First-principles data

Calculations on CH2C(CH)CH2(ads) → CH2C(C)CH2(ads) + H(ads) on the Ru(10-15) surface with rev-vdW-DF2 (remark: not checked against measurements) yield a reaction energy E_rxn, non-interacting separate adsorbates of -0.76 eV.
With RPBE//rev-vdW-DF2, we obtain for CHCCHCHCO* dissociation into CCHCHCO* and CH* on Mo(110) (remark: not checked against measurements) a reaction energy E_rxn, non-interacting separate adsorbates of -0.21 eV.